Computed values

| Compound | Symmetry | Case | Theory | Remark | Result |
|---|---|---|---|---|---|
| Ga7P6Sb | R3m, no. 160 | neutral antisite Sb on the Ga sublattice (site 4 of 7), supercell of 42 atoms | hybrid DFT (HSE06) | - | calculated energy gap between occupied and unoccupied states 0.435 eV |
| CsRbSb2S4 | C2 | (100) surface, 11.8 Å film | DFT (r2SCAN) | - | valence band maximum below the vacuum level 4.76 eV |
| Na2TcI6 | R-3, no. 148 | isolated sheet, 2 monolayers | r2SCAN+rVV10 | - | N(E) within ~0.2 eV of E_F 1.109 states/eV per atom |
| TaV3Ga2C2 | P3m1, no. 156 | (11-20)-oriented surface, film 7.4 angstroms in thickness | DFT (r2SCAN) | - | surface energy γ 2.73 J m-2 |
| LaH2I | P-3m1 | sheet, 2 layers | N12-SX | - | calculated smallest direct gap 3.470 eV; hole effective mass m_h* harmonically averaged over directions 0.865 m0 |
| CuAl2-type iron digermanide | - | Pd atom occupying a Ge lattice site, sublattice concentration 1/16 | DFT-PBEsol | - | substitution energy 0.31 eV |
| VPt3 | P63/mmc, no. 194 | (0001)-oriented surface, film 4.5 angstroms in thickness | hybrid DFT (HSE06) | doubtful | work function φ 5.24 eV |
| Co2PdNi6 | C2/m, no. 12 | - | hybrid DFT (HSE06) | doubtful: it includes the strain energy of another functional's geometry | E_f -0.12 eV atom⁻¹ |
| H4MnPO5F | P-1, no. 2 | neutral H monovacancy (site 4 of 4), 24-atom host supercell, chemical potentials taken from the elemental phases | hybrid DFT (HSE06) | doubtful: it includes the strain energy of another functional's geometry | formation enthalpy 1.86 eV |
| Tb2BiO2 | I4/mmm, no. 139 | - | MS-B86bl | - | N(E) within ~0.2 eV of E_F 1.910 states/eV per atom; spin polarisation of the electronic states near the Fermi level -93.91 %; maximum local spin moment 5.786 μB |
| CsRb2I3Br6 | C2/m, no. 12 | - | DFT (r2SCAN) | - | atomic volume 39.1 Å^3/atom |
| Mg2Cd2HgTe5 | C2 | neutral Mg vacancy, 30-atom cell, from the pure elements | r2SCAN+SOC | doubtful: it includes the strain energy of another functional's geometry | formation enthalpy 3.75 eV |